Computed values

Compound & Space group & System & Method & Remark & Result \\
\hline
(101)-oriented α-cristobalite SiO$_2$ with a single-silanol surface concentration of 4.9 × 10¹⁴ cm⁻² & - & Mn atom (in HMnS; bonded to S, and to 2 O of the surface) of the adsorbed product of the step O-Mn(EtCp)* + H2S → O-Mn(SH)* + EtCpH (earlier: Mn(EtCp)2 binds at O-H and loses EtCp as EtCpH), at a coverage of 0.61/nm² & PBEsol ΔSCF on r2SCAN+rVV10 geometries & its lab check passed, but had no case like this; its calibration, in a metal, may not carry over; the product may have lower forms; less sure, as electrons probably drifted into a level that the hole pulls down; about the mean of a spin-split line; less sure for a transition metal in a compound & BE(Mn 2p3/2) relative to E$_{vac}$ of the surface prior to adsorption (single-line experimental calibration) 646.64 eV \\
monoclinic HfO2 & P21/c & F on O's site next to Sr on Hf's site, charge 0, spin 1/2, on the O site with 3 Hf at a mean 2.08 Å, about C1 symmetry & DD-PBE0 on HSE06 geometries & this charge is never the stable one & total net spin on fluorine atoms 0.00 electrons; total net spin on hafnium atoms -0.03 electrons; total net spin on oxygen atoms 1.01 electrons; total net spin on strontium atoms 0.02 electrons \\
Wulff shape of rock salt (Fm-3m) ZnO & - & with water at a chemical potential of -1.0 eV from a free molecule's energy at 0 K, built from the faces (100), (110) & r2SCAN+rVV10 & not checked against measurements & proportion of the surface exposed as (100) faces 25 %; proportion of the surface exposed as (110) faces 75 % \\
isolated Au adatom on Ti(0001) under 3% biaxial compressive strain & - & - & RPBE & the same calculation in r2SCAN+rVV10 missed its lab check on metal adatoms; the program warned about an electronic state; the clean slab's structure differs between functionals & adatom adsorption energy E$_{ads}$ (gas-phase atom as zero, negative if bound) -3.651 eV \\
reaction Ti(cyclo[CCHCHCHCH])Cl3* → TiCl3* + cyclo[CCHCHCHCH]* on Si/Ti-terminated C54-TiSi2(131) (axes a < b < c) & - & - & harmonic transition-state theory on RPBE//rev-vdW-DF2 & the saddle has no imaginary mode on a rigid slab; close to its periodic image, so may depend on the cell's size; the barrier may be too low, as DFT didn't follow the whole path; the saddle is mainly another motion than the bond's breaking & lg(k$_{rev}$/s⁻¹) at 300 °C, site-normalised, unit coverages -14.6 \\
zinc-blende SiGe & F-43m & B incorporated on the Si sublattice neighboring a Si monovacancy, atomically ordered alloy, net magnetization 0 μB/cell (q = +1), 1 μB/cell (q = 0) & DD-r2SCAN + one-dimensional multiphonon theory with HSE06 coupling & the same atoms are lower as another defect; the carrier changes its orbital on the way; such values missed their lab check badly, and real capture can be far faster & direct non-radiative multiphonon capture cross-section for holes at 300 K, defect initially in charge state 0 2.3e-14 cm² \\
Zn_Si near the a-SiO$_2$/a-InGaZnO$_4$ interface & - & site in the amorphous SiO$_2$ film, 1.1 Å off interface 1, CN = 4 (O) & HSE & one site in one model; a metastable level; includes a wider rearrangement of the stack; involves a charge at which the stack's own anions bond to each other; not converged with the cell's size; this method missed its lab check; includes rebonding & ΔQ (0/-1) 25.3 amu^½ Å \\
amorphous oxide with a metal composition of In:Ga:Zn = 1:1:4 & - & Zn atom (bonded to 5 O at 1.91 to 2.46 Å), pristine, quenched model 6 & r²SCAN & such values missed their lab check; a learned potential made the glass & ⁶⁷Zn quadrupolar coupling constant C_Q 21.1 MHz; electric field gradient asymmetry parameter 0.58 \\
gas-phase conversion of MoI$_4$ to Mo(SiCl$_3$)I$_3$ via silylation by SiHCl$_3$ with release of HI & - & - & r2SCAN-D4//ωB97X-D3(BJ) (ωB97X-V for some structures) & not checked against measurements & TS enthalpy relative to isolated reactants (triplet surface, T = 298 K) 114.0 kJ/mol \\
a-InGaO (In:Ga = 1:2) & - & O atom (neighbours Ga at 1.82 Å (which has 4 O), Ga at 1.96 Å (3 O), In at 2.10 Å (5 O); 2.35 Å from the defect) at an O vacancy (charge 0; the missing O was bonded to 1 In and 2 Ga; nearest metals Ga at 1.5 Å, In at 1.9 Å, Ga at 2.4 Å, In at 3.2 Å and Ga at 3.6 Å) & r2SCAN with half a core hole & such values missed their lab check; a learned potential made the glass & O K-edge onset energy relative to that of the same atom in the defect-free cell -0.57 eV; E$_{centroid}$(with defect) − E$_{centroid}$(without defect) for the same atom's O K-edge absorption -0.22 eV \\
H interstitial near the interfaces of a ZrO$_2$/SiO$_2$/Si(001) gate stack & - & 0.4 Å into the amorphous ZrO2 from interface 2, the first interface of SiO2 with ZrO2, bonded to 1 O at charge +1, bonded to 2 Zr at charge -1, Fermi level at the VBM of Si, against H2 molecules & HISS & one site in one model; the H stays a proton, with its electrons on the stack's own atoms; not checked against measurements & defect formation energy E$_f$ for q = 0 1.19 eV \\
hydroxylated β-Ga2O3(010), with 5.8 terminal OH and 5.8 bridging OH per nm² & - & O atom (in CH3O3S; bonded to S, and to Ga of the surface) of the adsorbed product of the step OH* + MeSO3H → O3SMe* + H2O, coverage 0.73 per nm² & PBEsol ΔSCF on r2SCAN+rVV10 geometries & not checked against measurements; the product may have lower forms & O 1s core-electron binding energy (CEBE) shift referenced to O attached to S in an isolated CH3SO3H molecule -1.25 eV \\
β-phase Si$_3$N$_4$(0001) with surface group densities of 6.0 nm⁻² (NH$_2$) and 6.0 nm⁻² (NH) & - & reaction N-Zr(NMe2)3* + NH3 → N-Zr(NH2)(NMe2)2* + HNMe2 (co-reactant's ligand exchange; following N-H* + Zr(NMe2)4 → N-Zr(NMe2)3* + HNMe2; the grafted Zr is bonded to one NH and one NH2 of the surface), surface cell area 1.50 nm² & transition-state theory on HSE06-D3(BJ)//r2SCAN+rVV10 & r2SCAN+rVV10 missed its lab check on barriers & log k (base 10, s⁻¹) referenced to the adsorbed state, T = 300 °C 3.9; log k (base 10, s⁻¹) referenced to the adsorbed state, T = 400 °C 5.1 \\
interstitial Cl in amorphous Ga-Zn-O with an Ga/Zn atomic ratio of 2/1 & - & - & HSE06 (relaxed in HSE06) & a learned potential made the glass; not checked against measurements; a lower hop is often missed; one hop doesn't show how mobile it is & standard deviation over sites of the lowest single-hop barrier for Cl migration, charge -1 0.27 eV \\
antipolar orthorhombic (Pbca) Hf0.5Zr0.5O2 with Y on 6.25% of the cation sites and P on 6.25% of the cation sites & - & stress-free, one quasi-random Hf14Zr14Y2P2O64 cell & r²SCAN & not checked against measurements & smallest of the three pseudocubic lattice parameters 5.085 Å; intermediate-length cell edge in the pseudocubic setting 5.109 Å; longest cell edge in the pseudocubic setting 5.248 Å \\
a single Pt adatom at a close-packed step of V(110) & - & - & transition-state theory on r2SCAN+rVV10 with PBEsol's prefactor & this method missed its lab check on barriers & jump rate per path parallel to the step at its foot, 25 °C 11000 s⁻¹; jump rate per path parallel to the step at its foot, 100 °C 470000 s⁻¹; jump rate per path parallel to the step at its foot, 250 °C 3.5e+07 s⁻¹; jump rate per path parallel to the step at its foot, 400 °C 3.9e+08 s⁻¹ \\